First-principles data

At the RPBE on rescaled PBEsol geometries level, a free-standing 1.19 nm thick (0001) film of Co in P63/mmc (6 atomic layers, with 9.6 Cl atoms/nm² adsorbed in an ordered layer on the top face) (remark: this method missed its lab check on elements' work functions) shows an average work function of the top and bottom surfaces of 4.74 eV.

At the DD-r²SCAN level, As on Te's site in zinc-blende CdTe in F-43m (net spin 1 μB at charge 0 and 0 μB at charge -1) (remark: one charge is never the lowest (negative U); from an extrapolated curve; such barriers missed their lab check, and real ones can be far lower) shows a height of the crossing point above the initial-state minimum in the configuration coordinate diagram, electron capture at q = 0 of 0.83 eV, a classical hole trapping barrier from configuration-coordinate potential energy curves, defect charge -1 before capture of 0.04 eV and a Marcus-theory energy barrier to hole capture, initial charge -1 of 0.01 eV.

At the r²SCAN level, an added Sb atom in AlTi2N in P63/mmc (having taken the site of one Al, which it pushed off) shows a μ(Sb) of 0 μ_B, a relaxation volume ΔV_rel of 15.1 Å3, a nearest Sb–Ti separation of 2.81 angstrom and a nearest Sb–Al separation of 3.06 angstrom.

At the rev-vdW-DF2//r²SCAN+rVV10 level, the etch reaction CuBr(s) + NH3(g) → CuBr(NH3)(g) of CuBr (bulk) in F-43m (remark: only r2SCAN+rVV10 has a lab check's verdict) shows an overall ΔE per removed atom of 0.35 eV.

According to r²SCAN with semicore states, a Zn atom (bonded to 4 O at 1.93 to 2.05 Å) in amorphous In-Zn mixed oxide with a molar In-to-Zn ratio of 1:5 (defect-free, quenched sample 5) (remark: such values missed their lab check; a learned potential made the glass) has a zinc-67 quadrupolar coupling C_Q of 14.3 MHz.

According to r²SCAN, Al/Mo co-doped tetragonal HfO2 (P42/nmc) with 12.5% Al and 6.25% Mo on the cation sites (stress-free, one quasi-random Hf26Al4Mo2O64 cell) (remark: the same calculation in r2SCAN+rVV10 missed its lab check; the tetragonal cell is distorted, and is tetragonal only on average) has an orientationally averaged static dielectric constant, clamped cell of 28.6, an ε_min^S (static, smallest principal value) of 18.0, an intermediate principal component of the static permittivity tensor (clamped) of 30.6 and a largest principal static relative permittivity ε^S of 37.3.

According to transition-state theory on RPBE with PBEsol's prefactor, one adsorbed manganese atom at a step with a triangular microfacet (B type) on the (111) surface of palladium (remark: the same calculation in r2SCAN+rVV10 missed its lab check on barriers; the slab's magnetism may be an artefact) has a hopping rate per path along the step edge, at its foot, at 25 °C of 6.5e+07 s⁻¹, a hopping rate per path along the step edge, at its foot, at 100 °C of 5.4e+08 s⁻¹, a hopping rate per path along the step edge, at its foot, at 250 °C of 5.9e+09 s⁻¹ and a hopping rate per path along the step edge, at its foot, at 400 °C of 2.2e+10 s⁻¹.

According to LAK ΔSCF on r²SCAN geometries, an In atom (with a share of the trapped electrons; neighbours O at 2.12, 2.15, 2.18 and 2.20 Å; nearest metal In at 2.77 Å; 4.55 Å from the defect) at interstitial H (charge -1; as a hydroxyl; nearest metals In at 2.5 Å, Zn at 2.5 Å, In at 2.6 Å, In at 2.7 Å and In at 3.0 Å) in amorphous In-Zn mixed oxide with a molar In-to-Zn ratio of 2:1 (remark: not checked against measurements; a learned potential made the glass; it may ionize in a larger cell; metals trap two of the electrons, and in HSE06 such forms are almost never as stable as charge +1; without the cell's charged background, about 0.2 eV higher per unit of positive charge) has a XPS chemical shift ΔEb of the In 3d level relative to its mean in the defect-free film of -0.58 eV.

According to r²SCAN on r²SCAN+rVV10 geometries, a C atom (in C2H6N; bonded to 3 H and N; C-N 1.45 Å) of reacted HfCp(NMe2)3 (split into C9H17HfN2 (on Al and N) and C2H6N (on Al)) on clean (10-10) surface of AlN (coverage 0.59 per nm²) (remark: other products may be lower) has an atoms-in-molecules (AIM) charge on C in the ground state of 0.37 e, a C Bader charge (core-hole state, incl. hole charge) of -0.77 e and an extra electrons in the adsorbate's Bader volumes with the core hole relative to the ground state (overestimate of charge transfer) of 0.15.

At the PBEsol ΔSCF on r²SCAN geometries level, the Ge_Si-Te_Si associate in Si (charge 0, atom: Ge with 3 Si at 2.36 to 2.37 Å and 1 Te at 2.76 Å, part of the defect) (remark: such values missed their lab check; one k-point can split like atoms by about 0.3 eV; less sure, as charge may have moved towards the hole) shows a Ge 2p core-level shift with respect to Ge_Si in the 0 charge state of 0.04 eV.

At the DD-r²SCAN level, the Ba_Hf-W_Hf associate in monoclinic HfO2 (in its lowest form at each charge) (remark: the supercell may bias an open shell's anisotropy; not checked against measurements) shows a strain derivative of the defect formation energy, dE_f/dε, for biaxial tension in the (001) plane, q = -1, EF at the VBM of -278 meV/% and a formation energy change per unit tensile strain under [100] uniaxial stress, q = -1, EF at the valence band maximum of -155 meV/%.

At the LAK on r²SCAN geometries level, an In atom (neighbours O at 2.05, 2.22, 2.29, 2.36, 2.42 and 2.51 Å; nearest metal Zn at 3.04 Å; 2.57 Å from the defect) with the most spin in its sphere at an O vacancy holding one H (charge 0; as H on metal; the missing O was bonded to 4 In; nearest metals In at 2.1 Å, In at 2.1 Å, In at 2.1 Å, In at 2.6 Å and In at 2.9 Å) in amorphous In-Ga-Zn oxide (In:Ga:Zn = 3:2:1) (remark: not checked against measurements; a learned potential made the glass; it may ionize in a larger cell; the isotropic part lacks core polarization; this form is never the stable one in HSE06) shows an isotropic part of the ¹¹⁵In hyperfine tensor of 2659 MHz, a ¹¹⁵In hyperfine interaction along the principal axis of weakest coupling of 2594 MHz, a ¹¹⁵In HFCC (intermediate-magnitude principal component) of 2595 MHz and a largest-magnitude principal value of the ¹¹⁵In hyperfine tensor of 2787 MHz.

According to binary-encounter-Bethe (BEB) theory on G0W0 levels//ωB97X-D3(BJ), gaseous Se(OMe) (name: methoxoselenium) (remark: not checked against measurements) has an electron-impact TICS at 10 eV of 0.222 Å², an electron-impact TICS at 12 eV of 0.804 Å², an electron-impact TICS at 15 eV of 1.86 Å², an electron-impact TICS at 20 eV of 3.75 Å², an electron-impact TICS at 30 eV of 6.47 Å² and an electron-impact TICS at 50 eV of 8.61 Å².

At the r²SCAN-D4/SMD//B3LYP-D4 level, the aqueous cleavage of the Si-O bond of Si(OSiH3)(OH)2-OSiH3 (a cluster model of SiO2) by acid hydrolysis with H3O⁺ (4 further explicit waters, etchant at 1 mol/L, associative path) (remark: this method missed its lab check; the change with temperature is unreliable; probably too high, as the hydronium must stay beside the bond) shows a log10 of the reaction rate per bond in 1/s from the Eyring equation at 80 °C with 1 M etchant of -0.4 and a log10 of the reaction rate per bond in 1/s from the Eyring equation at 160 °C with 1 M etchant of 0.3.

At the r²SCAN level, a Zn atom (bonded to 3 O; to 4 O without the defect; 3.38 Å from the defect) at an O vacancy holding two H (charge +2; as one H on metal and a hydroxyl; the missing O was bonded to 4 Zn; nearest metals Zn at 1.9 Å, Zn at 1.9 Å, Zn at 2.1 Å, Zn at 3.2 Å and Zn at 3.4 Å) in amorphous In-Zn oxide (In:Zn = 1:3) (remark: not checked against measurements; a learned potential made the glass; without the cell's charged background, about 0.2 eV higher per unit of positive charge; with the core hole its sign may differ) shows a Zn 1s BE shift (initial state only) vs. mean Zn BE of the defect-free film of 1.25 eV and a defect-induced initial-state shift in the Zn 1s binding energy of the same atom of 0.77 eV.

At the optB88-vdW//rev-vdW-DF2 level, the formation of 2 NH2* from N2H4* on Rh(211) with acac preadsorbed at an areal density of 1.7 nm⁻² (1.78 nm² cell, acac: acetylacetonate) (remark: not checked against measurements) shows a reaction energy with each species adsorbed separately of -1.94 eV.